DFT results

An In atom (with a share of the trapped electrons; neighbours O at 2.07, 2.17 and 2.43 Å; nearest metal Zn at 2.87 Å; 2.94 Å from the defect) at an O vacancy holding one H (charge -1; as H on metal; the missing O was bonded to 1 In, 1 Ga and 2 Zn; nearest metals Ga at 1.9 Å, Zn at 2.4 Å, Zn at 2.5 Å, In at 2.9 Å and Ga at 3.4 Å) in a-InGaZnO4 (cooling rate 270 K/ps) was studied in HSE06 ΔSCF on r2SCAN geometries (remark: not checked against measurements; a learned potential made the glass; it may ionize in a larger cell; metals trap two of the electrons, and in HSE06 such forms are almost never as stable as charge +1; without the cell's charged background, about 0.2 eV higher per unit of positive charge), where its core-level In 3d binding-energy shift (relative to its element's mean in the defect-free film) equals -0.75 eV.